crystal & symmetry & theory & net magnetic moment [μB/atom] \\
\hline
Fe-Co-Ni-Pt compound Fe2Co2NiPt3 & I4mm, #107 & DFT-PBEsol & 1.29 \\